First-principles data

* rock-salt InAs (Fm-3m, no. 225): TASK density of states within about 0.4 eV of the Fermi level 0.464 states/eV per atom
* TaTiRu2Ni2Pt2 (Cmmm, no. 65): r2SCAN meta-GGA density of states within about 0.4 eV of the Fermi level 0.770 states/eV per atom, energy of mixing from TaRuNiPt and TiRuNiPt in the Pmmm structure -4.346 meV/atom
* Hf2Ge (I4/mcm, no. 140): r2SCAN+SOC density of states within about 0.4 eV of the Fermi level 0.417 states/eV per atom
* Hf3Cu4Si2 (P-62m, no. 189): SOGGA11 density of states within about 0.4 eV of the Fermi level 0.330 states/eV per atom
* NbMo8 (I4/mmm, no. 139), neutral Nb antisite on the Mo site (Nb_Mo) (next to 8 Mo), supercell of 27 atoms: GGA-PBEsol density of states within about 0.4 eV of the Fermi level 0.608 states/eV per atom
* Y6CuBi2 (P31m, no. 157), neutral Bi antisite on the Y site (Bi_Y) (11-fold site), supercell of 27 atoms: HSE06 hybrid DFT density of states within about 0.4 eV of the Fermi level 0.583 states/eV per atom, spin polarisation near the Fermi level 11.91 %, net spin moment of the cell 10.55 μB, largest spin moment on one atom 0.465 μB
* Pd2Te2SeS, sheet: HISS density of states within about 0.4 eV of the Fermi level 0.294 states/eV per atom
* 6H-BaFeO3 (P6_3/mmc, no. 194), Br substituting for Fe (Br_Fe) (site 2 of 2), 1-in-6 replacement: GGA-PBEsol density of states within about 0.4 eV of the Fermi level 0.271 states/eV per atom, spin polarisation near the Fermi level -59.23 %, net spin moment of the cell 16.06 μB, largest spin moment on one atom 3.346 μB
* Fe4IrCoGe2 (P-4m2), Si substituting for Ge, 1 in 8: GGA-PBEsol density of states within about 0.4 eV of the Fermi level 0.651 states/eV per atom, spin polarisation near the Fermi level -17.88 %, net spin moment of the cell 39.23 μB, largest spin moment on one atom 2.756 μB
* Ga6N5As (Cm, no. 8), neutral missing N atom (v_N) (site 4 of 5), supercell of 24 atoms: GGA-PBEsol density of states within about 0.4 eV of the Fermi level 0.162 states/eV per atom
* fluorite-type AuAl2, Ga substituting for Au (Ga_Au), 5% Ga doping: vdW-DF3-opt2 density of states within about 0.4 eV of the Fermi level 0.277 states/eV per atom
* Mg3PdAl3Ge2 (P-62m, no. 189): WC density of states within about 0.4 eV of the Fermi level 0.236 states/eV per atom